{"compound": "Hg2BeTe3(010) surface", "space_group": "Cc", "method": "DFT-r2SCAN", "surface energy [J/m2]": 0.21}
{"compound": "Sc3BO6(101) surface", "space_group": "Pnma", "method": "r2SCAN+rVV10", "surface energy [J/m2]": 1.70}